First-principles data

When cubic Zn₃Sb₂Se₆ in I4̄3m (temperature: 900, bands: hse06, carriers: electrons, doping: 19) is calculated with phonons at Γ and the response to a field (r2SCAN), the ε_static as supplied to AMSET is 8.7 and the polar phonon effective energy ħω_eff is 25 meV. We ran isotropic Eliashberg theory in r2SCAN on hexagonal Mg₆B₂N in P6̄m2 (spin-orbit: if heavy) and found that its superconducting Tc within the isotropic approximation to Eliashberg theory is 0.0 K. When monoclinic Te₈Se in C2 (temperature: 300, bands: hse06, doping: 18) is calculated with Boltzmann transport with scattering in proportion to the density of states (r2SCAN's bands fitted to HSE06's, without spin-orbit coupling), the n-type Seebeck coefficient S at 10¹⁸ cm⁻³ and 300 K (DOS-proportional scattering) is -261 μV/K and the thermopower at room temperature for hole doping of 10¹⁸ cm⁻³ (scattering rate ∝ DOS) is 493 μV/K. We ran GGA-PBEsol on half-Heusler TiNiGe in F-43m and found that its calculated minimum direct band gap is 1.39 eV. We ran r2SCAN+rVV10 on Cd2SiTe4 in I-4 and found that its mass density is 5.61 g/cm³, its energy relative to competing phases is 0 meV/atom and its cohesive energy Ec is 2.83 eV atom⁻¹. We ran r²SCAN on orthorhombic SrBaSi in Pnma and found that its high-frequency dielectric constant ε∞ (r2SCAN) is 15.77. We ran Boltzmann equation in r2SCAN on hexagonal WBeN₂ in P6₃mc (temperature: 300) and found that its average κL (r2SCAN, 300 K) is 42.6 W/(m K), its 300 K lattice thermal conductivity (LTC) in the lowest-κ direction from r2SCAN Boltzmann transport calculations is 35.01 W/(m K), its max-to-min anisotropy ratio of the phonon thermal conductivity at room temperature from r²SCAN BTE calculations is 1.32, its average relative linewidth ⟨Γ/ω⟩ at room temperature from the r2SCAN phonon Boltzmann equation is 1.17 % and its wave-like tunneling fraction of the lattice thermal conductivity at room temperature from the Boltzmann transport equation with r2SCAN is 0.29 %. When tetragonal V₇SbO₂₀ in P4/n is calculated with derived from perturbation theory for the dielectric response (r2SCAN), the largest principal value of Z*(V) is 9.11 e and the refractive index for light polarised along the slowest principal axis is 2.56.